Within SevenNet-0 (machine-learned potential), NaAcPH [P4/nmm] is found to have a K_0 of 55 GPa.